Simulation summary

Within DFT-r2SCAN, SrMgIn (space group P-62m) is found to have an elastic constant (C11) of 49.9 GPa, an elastic constant (C12) of 18.3 GPa, an elastic constant (C13) of 31.3 GPa, an elastic constant (C33) of 38.7 GPa and an elastic constant (C44) of 32.5 GPa.